Calculated properties

## strontium molybdenum oxide (Sr3MoO6) (R-3)
r²SCAN+U results
net magnetic moment: 0.00 μB/atom

## MgCd2Se2S (Cmc21)
r2SCAN results
net magnetic moment: 0.00 μB/atom

## 6H-Ru2ZnBa3O9
r2SCAN results
net magnetic moment: 0.00 μB/atom

## RbScW2O8 (P-3m1)
r2SCAN results
net magnetic moment: 0.00 μB/atom